First-principles data

| formula | system | method | remark | result |
|---|---|---|---|---|
| low-cristobalite SiO₂(101) carrying 4.9 single (Q³) SiOH groups per 100 Å² | reaction O-GaMe2* + N2O → O-GaMe(OMe)* + N2 (oxidant's insertion; following O-H* + GaMe3 → O-GaMe2* + CH4; the grafted Ga is bonded to one O and one OH of the surface), 1.63 nm² cell | r2SCAN+rVV10 | not checked against measurements | E_act (adsorbed reactants → TS) 2.02 eV; E(TS) − E(separated reactants) 1.74 eV; activation barrier for the reverse reaction, starting from the adsorbed products 4.67 eV; overall barrier Eb (biggest climb from any state to a downstream state, up to and including desorption) 2.02 eV |
| Ge(110):H (1 H per top Ge) | etch step (*Ge)(*GeH)GeF2 + HF(g) → (*GeH)GeF3 + *GeH (HF breaking the Ge-Ge back bond; once the site has reacted with 1 HF), 1.36 nm² cell | RPBE//r2SCAN+rVV10 | r2SCAN+rVV10 missed its lab check on barriers; a higher saddle may lie on the way | E_act (adsorbed reactants → TS) 1.45 eV; ΔE‡ measured from the separated reactants 1.28 eV; reverse activation barrier 1.87 eV |